Cs2CuAsI6 [No. 225]
functional: SevenNet-0 (machine-learned potential)
elastic stiffness c11: 11.57 GPa
elastic stiffness c12: 27.16 GPa
elastic stiffness c44: 8.48 GPa

PbHgSeTe [No. 160]
functional: PET-OMat-S (machine-learned potential)
elastic stiffness c11: 12.85 GPa
elastic stiffness c12: 20.44 GPa
elastic stiffness c13: 6.07 GPa
elastic stiffness c33: 32.68 GPa
elastic stiffness c44: -15.14 GPa

CaCdLi10 [No. 191]
functional: PET-OMAD-S (machine-learned potential)
elastic stiffness c11: 23.73 GPa
elastic stiffness c12: 11.59 GPa
elastic stiffness c13: 9.01 GPa
elastic stiffness c33: 24.54 GPa
elastic stiffness c44: -0.48 GPa

KLiS2 [No. 194]
functional: SevenNet-0 (machine-learned potential)
elastic stiffness c11: 36.17 GPa
elastic stiffness c12: 14.07 GPa
elastic stiffness c13: 14.13 GPa
elastic stiffness c33: 54.50 GPa
elastic stiffness c44: -43.84 GPa

InPb [No. 221], on the lattice of LiPb
functional: PET-OMAD-S (machine-learned potential)
elastic stiffness c11: 134.4 GPa
elastic stiffness c12: 143.0 GPa
elastic stiffness c44: 46.40 GPa

PbSnP2 [No. 156]
functional: PET-OMAD-S+D3(BJ) (machine-learned potential)
remark: doubtful: the cell is unstable against strain in DFT
elastic stiffness c11: 73.37 GPa
elastic stiffness c12: 21.36 GPa
elastic stiffness c13: 9.11 GPa
elastic stiffness c33: 49.04 GPa
elastic stiffness c44: -13.92 GPa

MoPtSi [No. 216]
functional: PET-OMat-S (machine-learned potential)
elastic stiffness c11: 155.0 GPa
elastic stiffness c12: 179.8 GPa
elastic stiffness c44: -12.04 GPa

MnPtIn [No. 194]
functional: PET-OMat-S (machine-learned potential)
elastic stiffness c11: 147.6 GPa
elastic stiffness c12: 170.8 GPa
elastic stiffness c13: 56.32 GPa
elastic stiffness c33: 170.5 GPa
elastic stiffness c44: 11.77 GPa

TiTlAlAs2 [No. 115]
functional: PET-OMat-S (machine-learned potential)
elastic stiffness c11: 46.84 GPa
elastic stiffness c12: 32.44 GPa
elastic stiffness c13: 16.03 GPa
elastic stiffness c33: 37.79 GPa
elastic stiffness c44: -6.21 GPa

Zn2SnSiO6 [R3]
functional: MACE-MPA-0 (machine-learned potential)
elastic stiffness c11: 288.3 GPa
elastic stiffness c12: 124.2 GPa
elastic stiffness c13: 52.27 GPa
elastic stiffness c33: 187.7 GPa
elastic stiffness c44: 4.75 GPa

MgMnAs2 [No. 160]
functional: PET-OMat-S (machine-learned potential)
elastic stiffness c11: 66.48 GPa
elastic stiffness c12: 65.57 GPa
elastic stiffness c13: 28.71 GPa
elastic stiffness c33: 44.31 GPa
elastic stiffness c44: -0.38 GPa

TaTiSi [No. 216]
functional: MACE-MPA-0 (machine-learned potential)
remark: doubtful: the cell is unstable against strain in DFT
elastic stiffness c11: 154.6 GPa
elastic stiffness c12: 158.8 GPa
elastic stiffness c44: 11.31 GPa